Computed values

compound  symmetry  system  method  remark  substitution energy [eV]
Au4CuSn3  P-6m2  Ni substituting for Cu, 1 in 4  DFT-r2SCAN  -  0.61
ScAgGe  P$\bar{6}$m2, no. 187  $\mathrm{Ga_{Ge}}$, 1/12 substitution  SG4  doubtful: it includes the strain energy of another functional's geometry  0.09
orthorhombic AgAlO$_{2}$  -  $\mathrm{H_{O}}$ (2-fold site), 1/16 substitution  DFT-PBEsol  -  4.40
YGe2NbO8  I-4m2  Sb substituting for Ge (site 1 of 2), 1 in 6  SOGGA  -  2.99
Ba6Ni5O15  R32  Co substituting for Ni (site 2 of 3), 1 in 5  DFT-PBEsol  -  -0.79
Y$_{6}$Zn$_{5}$Sn  C2/m, no. 12  $\mathrm{Ni_{Zn}}$ (site 2 of 3), 1/10 substitution  r2SCAN+rVV10  -  0.25
MgGa$_{2}$SnAs$_{4}$  I$\bar{4}$2m, no. 121  $\mathrm{Tl_{Ga}}$, 1/8 substitution  vdW-DF-cx  doubtful: it includes the strain energy of another functional's geometry  1.02
Ga2SnBi2  I4/mmm  Ge substituting for Sn, 1 in 5  DFT-HSE06  -  0.34
Cu2ZnGeTe4  I-4  Re substituting for Cu (site 2 of 2), 1 in 8  DFT-HSE06  -  3.75
AgInSe$_{2}$  R$\bar{3}$m, no. 166  $\mathrm{Ru_{Ag}}$, 1/13 substitution  r2SCAN+D3(BJ)-ATM  -  0.55
Ga5AlSb6  Pm  As substituting for Sb (site 5 of 6), 1 in 12  TM  doubtful: it includes the strain energy of another functional's geometry  -0.26
GaVO4  Cmcm  Ge substituting for Ga, 1 in 6  WC  doubtful: it includes the strain energy of another functional's geometry  2.08